Calculated properties

Within HSE06+D3(BJ), an O dangling bond (backed by two Hf) near the interface of amorphous HfO2 on monolayer MoS2 (1.2 Å into the amorphous HfO2 from interface 1) (remark: one site in one model; shallow levels aren't counted) is found to have a stable charge with the Fermi level at the VBM of monolayer MoS2 of 0.00 e and a stable charge with the Fermi level at the CBM of monolayer MoS2 of -1 e.

Within HSE06+D3(BJ), an O-Al2 dangling bond near the amorphous-Al2O3/monolayer-MoS2 heterointerface (z = 2.0 Å into amorphous Al2O3, with z = 0 at interface 2) (remark: one site in one model; shallow levels aren't counted; the defect moves or rebonds away from this site) is found to have a stable charge with the Fermi level at the VBM of monolayer MoS2 of 1 e and a stable charge with the Fermi level at the CBM of monolayer MoS2 of -1 e.

a Mo vacancy near the interface of h-BN on monolayer MoS2 (3.1 Å into monolayer MoS2 from interface 2, site bonded to 6 S) was studied in TASK (remark: one site in one model; shallow levels aren't counted; the carrier is trapped on other atoms nearby; a broken-symmetry spin state), where its stable charge with the Fermi level at the VBM of monolayer MoS2 equals 0.00 e and its stable charge with the Fermi level at the CBM of monolayer MoS2 equals -2 e.